When K1 S3 Sb1 Zn1 [P2<sub>1</sub>/m] is calculated with r²SCAN+rVV10, the electrons per atom (filled shells, K 3p) is 6.0, the band centre from the valence band top (filled shells, K 3p) is -13.18 eV, the electrons per atom (filled shells, Zn 3d) is 10, the band centre from the valence band top (filled shells, Zn 3d) is -6.03 eV, the electrons per atom (filled shells, Sb 5s) is 1.9 and the band centre from the valence band top (filled shells, Sb 5s) is -7.76 eV.
When the 99Ru Mössbauer spectrum of VRuAs [P-62m] is calculated with r2SCAN, the isomer shift against Ru metal (Ru) is -0.43 mm/s.
When O6 Te1 W1 [R-3] is calculated with r2SCAN, the bulk modulus is 80 GPa.
When Ca8 Cu1 Pt2 [Cm] is calculated with r2SCAN, the shear modulus is 8.2 GPa, the Young's modulus is 22.4 GPa, the Poisson ratio is 0.37, the density is 3.83 g/cm³, the hydrostatic bulk modulus is 29.1 GPa and the universal anisotropy index is 5.0.
When Ba1 Ge1 In1 Pd2 [P4/nmm] is calculated with r2SCAN, the states at the Fermi level is 0.62 per eV per atom.
When Ba1 La2 S5 Zn1 [I4/mcm] is calculated with r2SCAN, the gap slope with pressure is -27.4 meV/GPa, the calculated gap slope with log volume is 1.72 eV, the calculated least direct gap slope with log volume is 1.72 eV and the hydrostatic bulk modulus is 62.9 GPa.
When C14H12CuN8S2 [C2/c] is calculated with HSE06, the sizes of the largest moments within atomic spheres (Cu) is 0.76 μB.
We ran r²SCAN+rVV10 on BiGa2AlSe6 [C2/c] and found that its shear modulus is 7.8 GPa, its Young's modulus is 20.6 GPa, its Poisson ratio is 0.32, its density is 4.95 g/cm³, its hydrostatic bulk modulus is 17.0 GPa and its universal anisotropy index is 3.2.
We ran r2SCAN on Ni1 Rh3 [I4/mmm] and found that its reflectance (450 nm) is 73 %, its reflectance (550 nm) is 80 %, its reflectance (633 nm) is 81 % and its reflectance (650 nm) is 81 %.
When Ag1 Mg2 Rh2 Sc5 [P4/mbm] is calculated with r2SCAN, the mean Bader basin volume (Sc) is 13.8 Å³, the mean Bader basin volume (Mg) is 16.9 Å³, the mean Bader basin volume (Rh) is 37.5 Å³ and the mean Bader basin volume (Ag) is 34.0 Å³.
When As3 Co2 Mn3 Ru1 [Amm2] is calculated with r2SCAN, the site moments (Co) is 0.74 μB and the site moments (Ru) is 0.11 μB.
We ran r2SCAN on ordered Sr<sub>0.7</sub>Ca<sub>0.3</sub> [C2/m] and found that its plasma frequency is 1.81 eV, its rms Fermi velocity is 4.07 ×10⁵ m/s, its resistivity times mean free path is 67.8 ×10⁻¹⁶ Ω m², its lowest plasma frequency is 1.73 eV, its highest plasma frequency is 1.88 eV and its resistivity times mean free path along best axis is 58.2 ×10⁻¹⁶ Ω m².